- a free-standing (011) film of 8 cation layers cut from polar orthorhombic (Pca21) Hf0.5Zr0.5O2, polar axis c, Hf and Zr in alternate planes, at +1.5% biaxial strain, bare, faces named by its polarization as cut: r2SCAN+rVV10 (remark: not checked against measurements; the film left that phase as it relaxed, and what it became depends on the search) average bond length of 3-fold coordinated O at the negative polar surface 2.16 Å, avg. O Bader charge (bound to 3 cations, negative polar face) -1.32 e
- a free-standing (100) film of 8 cation layers cut from tetragonal (P42/nmc) HfO2, indexed on a 3.6 × 3.6 × 5.2 Å cell, with 1 H2O taken up on each face per 37 Å² cell: r2SCAN+rVV10 (remark: not checked against measurements; it may have no barrier to the lower form; sensitive to the arrangement of H; only metastable) average bond length of 3-fold coordinated O at the surface with the lower vacuum level 2.10 Å, average QTAIM atomic charge of O coordinated to 3 cations at the surface with the lower vacuum level -1.31 e, mean bond length of OH with 1 nearest-neighbour cation at the face of lower vacuum energy 2.01 Å, average Bader charge of OH bonded to 1 cation on the surface with the lower vacuum level -0.68 e, mean bond distance of OH bridging 2 cations on the side with the lower vacuum level 2.19 Å, average Bader charge of OH bonded to 2 cations on the surface with the lower vacuum level -0.70 e